DFT results

r2SCAN+rVV10 run on orthorhombic TiPO₃F₃ [Pca2₁] finished: formation energy from the elements = -3.06 eV/atom
r2SCAN+rVV10 run on NaY2InSe4 [C2/m] finished: magnetic moment = 0.00 μ_B/atom